* wurtzite ZnS, from an initial WZ structure: WC (remark: doubtful: the k-mesh, or the interpolation on it, may be too coarse) relative energy E_rel vs. the P63mc (form 1) polymorph 1.47 meV atom⁻¹
* 3C-SiC (F4̄3m, cubic): PET-OMAD-S (machine-learned potential) relative energy E_rel vs. the P63mc (form 1) polymorph -2.40 meV atom⁻¹